Within r²SCAN+rVV10, a free-standing (010) film of 5 cation layers cut from monoclinic (P21/c) ZrO2 (bare) (remark: not checked against measurements; it may have no barrier to the lower form; only metastable; the k-mesh can miss a band edge) is found to have an EA (bulk band edge, higher-vacuum-level surface) of 3.95 eV and an electron affinity from the bulk CBM at the surface with the lower vacuum level of 3.80 eV. Within r²SCAN+rVV10, an isolated slab with 8 metal-atom layers built from bulk P21/c Hf0.5Zr0.5O2 in the (110) orientation (alternating Hf and Zr planes, -3% biaxial strain, clean surfaces) (remark: not checked against measurements; the k-mesh can miss a band edge) is found to have an EA (bulk band edge, higher-vacuum-level surface) of 1.65 eV and an electron affinity from the bulk CBM at the surface with the lower vacuum level of 1.59 eV. Within HSE06 on r²SCAN+rVV10 geometries, a free-standing (100) film of 6 cation layers cut from polar orthorhombic (Pca21) HfO2 (polar axis c, with 4 H2O taken up on each face per 25 Å² cell) (remark: not checked against measurements; some molecules are loosely bound and turn easily; sensitive to the arrangement of H; the k-mesh can miss a band edge) is found to have a bulk-referenced electron affinity (average of the two surfaces) of 0.24 eV.